A 2D slab of orthorhombic magnesium chloride (space group Pmma, orthorhombic) (1-layer-thick film) was studied in r2SCAN+D3(BJ), where its EA equals 2.4 eV. an orthorhombic In₂GaSb₃(010) slab (space group Imm2, orthorhombic) (d_slab = 13.5 Å) was studied in LDA, where its EA equals 4.3 eV. Within PBE, a 2D slab of ZnAl₂P₂I₂ (remark: doubtful) is found to have an EA of 3.3 eV. Within PBE+D3(BJ), a Sr2PbO4-type cadmium stannate(010) slab (d_slab = 5.0 Å) is found to have an EA of 4.7 eV. A 2D slab of monoclinic ordered HfS₁.₂₅Se₀.₇₅ (space group Cm, monoclinic) (2-layer) was studied in rev-vdW-DF2, where its EA equals 5.3 eV. a 2H-copper indium oxide(11-20) slab (d_slab = 8.3 Å) was studied in PBEsol, where its EA equals 4.3 eV. Within PW91, a tetragonal ordered Hf₀.₅Ti₀.₅O₂(110) slab (space group I4₁md, tetragonal) (d_slab = 7.1 Å) is found to have an EA of 5.2 eV. Within HSE06@PBE, a 2D slab of trigonal ordered In₀.₅Ga₀.₅S (space group P-3m1, trigonal) (2-layer) is found to have an EA of 4.0 eV. Within WC, a 2H-aluminum phosphide(11-20) slab (d_slab = 7.7 Å) is found to have an EA of 4.1 eV. Within RPBE, a wurtzite Si₀.₅Ge₀.₅(11-20) slab (space group P6₃mc, hexagonal) (9.8 Å slab, dangling bonds saturated with H) is found to have an EA of 3.1 eV. The (11-20) surface of ScAlN2 (space group P3m1) (8.3 Å film) was studied in HSE06, where its EA equals 1.8 eV. The (001) surface of AlN (space group Fm-3m) (4.0 Å film) was studied in PBE+D4, where its EA equals 1.9 eV. When AlN (phase not stated) is measured, the electron affinity is 1.9 eV (clean surface, approximate). A (0001)-oriented film of silica (~7 Å thick, outermost O replaced by Se) was studied in HSE06@PBE, where its EA equals 3.7 eV. Within LDA, a 2D slab of orthorhombic ordered SnS₁.₅Se₀.₅ (space group Pmn2₁, orthorhombic) (2-layer) (remark: doubtful) is found to have an EA of 5.4 eV. Within PBE, a rhombohedral InAlZnO₄(11-20) slab (space group R3m, rhombohedral) (d_slab = 4.9 Å) is found to have an EA of 4.5 eV. Within LDA, a sheet of HfPtS4 (space group P2/m) (1 layer) is found to have an EA of 5.4 eV. an orthorhombic Al₃P₂As(100) slab (space group Pmn2₁, orthorhombic) (d_slab = 9.9 Å) was studied in r2SCAN+D3(BJ), where its EA equals 4.6 eV. a tetragonal bismuth oxytelluride(101) slab (space group I4/mmm, tetragonal) (d_slab = 11.3 Å) was studied in PBEsol, where its EA equals 3.4 eV. Within PBE+D3, a 2D slab of rhombohedral BiSbSe₃ (space group R3m, rhombohedral) (2-layer) (remark: doubtful) is found to have an EA of 5.0 eV. A 2D slab of monoclinic BiSbSeTe₂ (space group P2₁/m, monoclinic) (1-layer-thick film) was studied in PBE+D3(BJ), where its EA equals 4.3 eV. Within HSEsol, a 2D slab of CdI2-type tin diselenide (4-layer) is found to have an EA of 5.3 eV. In experiments on SnSe2 (P-3m1), the electron affinity is 5.18 eV (n-type). The (11-20) surface of In2PSb (space group R3m) (6.6 Å film) was studied in PBEsol, where its EA equals 4.6 eV. A 2D slab of monoclinic ordered InSe₀.₇₅S₀.₂₅ (space group C2/m, monoclinic) (2-layer) was studied in PBE+D3(BJ), where its EA equals 4.6 eV. Within PBE, a 2D slab of GaBiSb₆Se₄Te₈ (remark: doubtful) is found to have an EA of 4.6 eV.